DFT results

| Formula | Case | Method | Hirshfeld spin population on the trifluorophosphine ligand |
|---|---|---|---|
| gaseous Ru(CO)3(PF3)⁻ | doublet, anion of: tricarbonyl(trifluorophosphine)ruthenium | ωB97X-D3(BJ) | 0.08 |